Simulation summary

crystal & symmetry & system & method & remark & A_iso(²⁹Si) [MHz] & ²⁹Si dipolar hyperfine coupling T (A∥ = a_iso + 2T) [MHz] \\
\hline
4H-silicon carbide & #186 & selenium dopant on a carbon site, 4H polytype, charge +1, spin 1/2, on the hexagonal site of C, about Cs symmetry, nucleus: Si with 4 C at 1.88 to 1.90 Å, 2.68 Å from the atom with the most spin & DD-PBE0 on HSE06 geometries & the isotropic part lacks core polarization & 3.68 & -2.03 \\
silicon-I & - & substitutional tungsten atom, charge -1, spin 1/2, about D2d symmetry, nucleus: Si with 4 Si at 2.35 to 2.36 Å, 5.95 Å from the atom with the most spin, mean of 4 alike & r²SCAN on HSE06 geometries & the isotropic part lacks core polarization & -2.50 & -0.56 \\
alpha-quartz SiO2 & P3221 & interstitial Ir, charge +2, spin 1/2, about C1 symmetry, nucleus: Si with 4 O at 1.58 to 1.68 Å, 2.94 Å from the atom with the most spin & hybrid DFT (HSE06) & the isotropic part lacks core polarization & 3.02 & 0.46 \\